At the GFN1-xTB (tight binding) level, the Mo-Pt compound MoPt₈ in I4/mmm (remark: without LO-TO splitting) shows a highest Γ-point phonon frequency of 136 cm-1. At the r²SCAN level, ordered Ti₀.₅Zr₀.₅TaSi in I4mm shows a ρ of 8.876 g/cc, an average nearest-neighbor distance of 2.700 Å, a cell length a of 3.801 Å, a c-axis lattice parameter of 14.43 Å and a mean distance d_avg of the 5 nearest atoms from the Ti site of 2.744 Å. At the r²SCAN+SOC level, Hf2AlSiGe in Imm2 shows an average volume per atom of 17.1 Å^3/atom. At the MVS level, InGaS2Se in Cmc21 shows an electron band mass of 0.30 m0. At the GGA-PBEsol level, In2Ga3N5 in Imm2 shows an electron band mass of 0.07 m0. At the v2-sregTM level, BeHgGeSe₄ in I4̄ shows a calculated Eg (direct) of 1.190 eV. According to HSE, the Ta-Ni compound TaNi₂ in I4/mmm has a formation energy of -0.32 eV per atom. According to PET-OMAD-S (machine-learned potential), lutetium zirconium nitride (Lu₃Zr₂N₄) in P3̄m1 has an average volume per atom of 13.9 Å^3/atom. At the HISS level, La₃SeS₂ in P3̄m1 (same cell size and shape as Y₃SeS₂) shows a calculated VBM–CBM gap of 0.00 eV. At the r²SCAN+D3(BJ)-ATM level, BeZn2S3 in Imm2 (at 6 GPa) shows a wavenumber of the lowest-lying optical phonon at the Brillouin zone centre (negative if imaginary) of 89.88 cm-1, an ε∞ (isotropic average) of 5.373 and a long-wavelength refractive index n∞ averaged over polarisation directions of 2.318. According to GGA-PBEsol, RbTlIn2Se2 in P-1 has a calculated VBM–CBM gap of 0.00 eV. At the r²SCAN level, ordered Hg₀.₅Cd₀.₅S₀.₇₅Te₀.₂₅ in R3m shows an average volume per atom of 27.9 Å^3/atom.